crystal, symmetry, system, functional, remark, result
Sc2GeTe, "P63/mmc, #194", -, r2SCAN+rVV10, -, mean density of states in a window of roughly ±0.4 eV centred on EF 0.193 states/eV per atom
InSnSb, P3m1, -, DFT (PBEsol), -, formation energy per atom 0.0 eV atom⁻¹
Cd6STe5, "P3m1, #156", "point defect Ag(Cd) (site 4 of 6), 1 out of 18", r2SCAN meta-GGA, "doubtful: the moment doesn't fit the electron count, so bands are partly filled on this k-mesh", net magnetic moment of the simulation cell (spin only) 0.549 Bohr magnetons; largest on-site spin moment 0.071 Bohr magnetons
barium hexafluorotitanate, "R-3m, #166", -, HSE06 hybrid DFT, -, formation energy per atom -3.9 eV atom⁻¹
YHfCo4, F-43m, "neutral Co-on-Hf antisite, 24-atom cell", MS-PBEl, -, mean density of states in a window of roughly ±0.4 eV centred on EF 0.752 states/eV per atom; spin polarization P close to the Fermi level -33.59 %; net magnetic moment of the simulation cell (spin only) 18.42 Bohr magnetons; largest on-site spin moment 1.830 Bohr magnetons
intermetallic Pt2Cu, "Cmcm, #63", "(001) facet, 9.7 Å slab", rMS-RPBEl, -, vacuum work function 5.3 eV
Mn2AuS4, Fd-3m, "Bi substituting for Au, 1 in 4", DFT (PBEsol), -, lattice parameter a 9.891 Å; average bond length at the dopant site (4 nearest neighbors) 2.584 Å; per-atom volume change ΔV/V0 3.031 %
ordered Ni2Ge0.5Si0.5, "P4mm, #99", "neutral point defect V(Si), supercell size: 24 atoms, reference: pure elements", DFT (PBEsol), -, energy of formation 3.4 eV
Hf4O2N3, "Cm, #8", -, DFT-LDA, doubtful: it includes the strain energy of another functional's geometry, formation energy referenced to the I4/m phases of Hf4O5 and Hf4N5 -142.0 meV/atom
Rh2LaSi2N, "I4/mmm, #139", "(100) facet, 4.0 Å slab", HSE06 hybrid DFT, doubtful: it includes the strain energy of another functional's geometry, γ_surf 1.7 J/m²
YPtAs (yttrium platinum arsenide), "P63/mmc, #194", "point defect Ca(Y) (site 2 of 2), 6.25% Ca substitution", r2SCAN+rVV10, -, mean density of states in a window of roughly ±0.4 eV centred on EF 0.231 states/eV per atom
Nb2FePtSn2, I-42d, "neutral Nb vacancy, 24-atom cell, from the pure elements", HSE06 hybrid DFT, doubtful: it includes the strain energy of another functional's geometry, energy of formation 0.1 eV
Pt2Sn2SSe7, "Cm, #8", "nanosheet, 1 ML", DFT-LDA, -, mh* (harmonic average over directions) 0.433 m₀
intermetallic Ni7In3, "C2/m, #12", "(100) facet, 6.5 Å slab", HSE06 hybrid DFT, -, vacuum work function 4.1 eV
intermetallic Fe2Pd3Au, "P4/mmm, #123", -, DFT (PBEsol), -, volume 14 Å³/atom
UO2Cl, -, nanosheet, optB86b-vdW+U+SOC, -, largest on-site spin moment 0.829 Bohr magnetons; magnitude of the largest atomic orbital magnetic moment 1.713 Bohr magnetons